MACE-MPA-0 (machine-learned potential) predicts that HfWS8 (P422, #89) has a single-crystal elastic constant C44 of 29.46 GPa.
In the lab, VC (Fm-3m) shows a Poisson's ratio of 0.22 (cubic). r2SCAN meta-GGA gives rock-salt VC (Fm-3m, #225) a single-crystal elastic constant C44 of 211.3 GPa, a Poisson's ratio from the Hill-averaged bulk and shear moduli of 0.213, a polycrystalline longitudinal sound velocity of 10.35 km s⁻¹, a vt (polycrystal) of 6.249 km s⁻¹ and an elastic Debye temperature θD of 991.6 K.
MACE-MPA-0 (machine-learned potential) predicts that TaCoTi (P3m1, #156) has a single-crystal elastic constant C44 of 52.82 GPa, a Poisson's ratio from the Hill-averaged bulk and shear moduli of 0.404, a polycrystalline longitudinal sound velocity of 4.203 km s⁻¹, a vt (polycrystal) of 1.686 km s⁻¹ and an elastic Debye temperature θD of 232.0 K.
r2SCAN meta-GGA predicts that LaLuO3 (P3m1, #156) has a single-crystal elastic constant C44 of 69.07 GPa.